r²SCAN gives Sc2TiO5 (100) (space group Cmc21, no. 36) a γ_surf of 1.0 J/m^2. r²SCAN predicts that TiZnAl2 (101) (space group P4/mmm, no. 123) has a γ_surf of 1.9 J/m^2. r²SCAN+rVV10 predicts that AlB2-type yttrium diboride (11-21) has a γ_surf of 2.1 J/m^2. r²SCAN+U predicts that the (111) surface of SrV2O5 (space group Pmmn) has a γ_surf of 0.8 J/m^2. r²SCAN predicts that Ta7Ru6B8 (20-21) (space group P6/m, no. 175) has a γ_surf of 3.1 J/m^2. r²SCAN predicts that Y2Sc3Rh2 (20-1) (space group C2/m, no. 12) has a γ_surf of 1.1 J/m^2. r²SCAN gives the (001) surface of Mg4ZrTi5O16 (space group P1) (remark: may be polar) a γ_surf of 1.1 J/m^2. r²SCAN+rVV10 gives CdAlAsTe (11-20) (space group R3m, no. 160) a γ_surf of 0.5 J/m^2. r²SCAN predicts that Co4Pt5 (411) (space group I4/mmm, no. 139) has a γ_surf of 2.1 J/m^2. r²SCAN predicts that Zr3Cu4Ge2 (30-31) (space group P-62m, no. 189) has a γ_surf of 2.0 J/m^2. PBEsol gives Ti2HgN (20-21) (space group P63/mmc, no. 194) a γ_surf of 1.9 J/m^2. r²SCAN predicts that SrNb2O4 (010) (space group Pbcm, no. 57) has a γ_surf of 1.2 J/m^2. r²SCAN gives Zr3SiN2 (10-10) (space group P63/mmc, no. 194) a γ_surf of 1.6 J/m^2. r²SCAN gives WMo2O6 (110) (space group P42/mnm, no. 136) a γ_surf of 1.1 J/m^2. r²SCAN+rVV10 predicts that the (001) surface of Ag4SnSe5 (space group P-1) has a γ_surf of 0.4 J/m^2. r²SCAN gives Fe8Co2Ga (11-1) (space group C2/m, no. 12) a γ_surf of 2.5 J/m^2. r²SCAN gives the (100) surface of ZrCoGa2 (space group I4mm) a γ_surf of 1.8 J/m^2. r²SCAN gives the (041) surface of Pd5Al2Si (space group Pbam) a γ_surf of 1.5 J/m^2. r²SCAN gives CaBeSi2N4 (101) (space group I-4, no. 82) (remark: may be polar) a γ_surf of 0.9 J/m^2. r²SCAN gives Pt5GaP (111) (space group P4/mmm, no. 123) a γ_surf of 1.6 J/m^2. r²SCAN+rVV10 predicts that In3GaBi4 (411) (space group P-43m, no. 215) (remark: perhaps lowered by a distortion) has a γ_surf of 0.5 J/m^2. r²SCAN predicts that the (100) surface of Ti4Zn3Ga (space group Pmmm) has a γ_surf of 2.1 J/m^2. r²SCAN predicts that LaY2Ge4 (001) (space group Immm, no. 71) has a γ_surf of 0.9 J/m^2. r²SCAN gives the (01-18) surface of TlSc4Se3 (space group R-3m) a γ_surf of 0.6 J/m^2. r²SCAN predicts that the (001) surface of TaFePt2 (space group I4/mmm) has a γ_surf of 2.6 J/m^2. r²SCAN gives MgSnAsP (101) (space group I212121, no. 24) a γ_surf of 0.8 J/m^2. r²SCAN gives the (201) surface of Sr8Mn2FeN8 (space group C2/m) a γ_surf of 0.7 J/m^2. r²SCAN predicts that Ba2Zn3Si (012) (space group Fmmm, no. 69) has a γ_surf of 0.6 J/m^2. r²SCAN+rVV10 predicts that the (100) surface of Sb2TeS2 (space group Pnma) has a γ_surf of 0.2 J/m^2. r²SCAN gives ZrVMo (110) (space group Imma, no. 74) a γ_surf of 2.5 J/m^2. r²SCAN predicts that NiZnGa (312) (space group P42/mmc, no. 131) (no spin) has a γ_surf of 1.5 J/m^2. RPBE gives ScNi4Zn (211) (space group F-43m, no. 216) (no spin) a γ_surf of 1.7 J/m^2.